Calculated properties

CuAu-I ordered InGaAs2 in P-4m2, defect pair of a gallium vacancy and tellurium at the arsenic position, In and Ga in alternate (001) planes (the real alloy is mostly random), charge -2, atom: Te with 1 Ga at 2.65 Å and 2 In at 2.80 Å, part of the defect
functional: r²SCAN
ground-state partial charge on tellurium from Bader analysis: -0.44 e